Computed values

HSE06+BSE gives O9PbSr3Ti2 (space group P-3m1) (cell parameters taken from Sr3PbSn2O9) a binding energy E_bind of the lowest momentum-direct exciton of 0.435 eV, a reflectance at 589 nm of 18.13 % and a real part of the complex refractive index at 589 nm of 2.483.

HSE06+BSE predicts that C6H5ClN2 (space group P-1) (at p = 6 GPa) has a binding energy E_bind of the lowest momentum-direct exciton of 0.689 eV and an energy of the first bright exciton of 2.554 eV.

HSE06+BSE predicts that La2MgO6Zr (space group R-3) (+1.5% equibiaxial strain in (0001), other strain components zero) (remark: doubtful) has a binding energy E_bind of the lowest momentum-direct exciton of 0.679 eV, an energy of the first bright exciton of 5.316 eV, an onset of the high-absorption region (α ≥ 10/μm) of 5.429 eV, a reflectance at 589 nm of 13.36 % and a real part of the complex refractive index at 589 nm of 2.152.

HSE06+BSE gives Al3F4GaS4 (space group P3m1) a binding energy E_bind of the lowest momentum-direct exciton of 0.758 eV, an energy of the first bright exciton of 4.493 eV and an index of refraction at 589 nm (excitons included) of 2.054.